PdAu$_{6}$CoIn$_{2}$ in P3m1, No. 156
functional: AM05
remark: not the ground state
net magnetic moment: 0.2 μB per atom

Tb$_{3}$Al in Pm$\bar{3}$m, No. 221, ε_[111] = -1%, uniaxial
functional: SevenNet-0 (machine-learned potential)
volume: 27 Å³ per atom

LiSb$_{2}$NbO$_{6}$ in P4mm, No. 99
functional: GW (G₀W₀@PBE)
calculated smallest direct gap: 1.808 eV

TiP-type ZrAs in P6$_{3}$/mmc, No. 194, relaxed from P63/mmc
functional: r²SCAN
density of states within about 0.2 eV of the Fermi level: 0.323 states/eV per atom

Zr$_{5}$Bi$_{3}$Sb in P6$_{3}$/mcm, No. 193
functional: MACE-MPA-0 (machine-learned potential)
shear modulus (Hill average): 48.12 GPa
Young's modulus (Hill average): 124.3 GPa
elastic constant C11: 172.4 GPa
elastic constant C12: 73.40 GPa
elastic constant C13: 60.12 GPa
elastic constant C33: 161.5 GPa

SrVMn$_{2}$O$_{7}$ in Pmmn, No. 59
functional: PBE+U
volume: 14 Å³ per atom

Eu$_{3}$MnTa$_{2}$O$_{9}$ in P$\bar{3}$m1, No. 164
functional: PBE+U
lattice constant a: 5.769 Å
lattice constant c: 7.112 Å

Ca$_{2}$CeWS$_{6}$ in P4/mmm, No. 123
functional: PBEsol
volume: 24 Å³ per atom

BaNbIr$_{6}$Si$_{4}$ in P6/mmm, No. 191
functional: MACE-MPA-0 (machine-learned potential)
formation energy: -0.4 eV per atom

TiNbSi$_{4}$ in F222, No. 22, ε_[001] = +0.75%, uniaxial
functional: SevenNet-l3i5 (machine-learned potential)
energy relative to the unstrained cell: 0.790 meV/atom
uniaxial stress, positive in tension: 2.311 GPa

O1-NiO2 in P-3m1, -0.5% biaxial strain in the (0001) plane
functional: PBE+D3(BJ)
volume: 10 Å³ per atom

ordered ZrGa$_{1.5}$Al$_{1.5}$ in I$\bar{4}$m2, No. 119, biaxial ε$_{∥}$ = -0.8%, (001) plane
functional: PET-OMAD-S (machine-learned potential)
volume: 17 Å³ per atom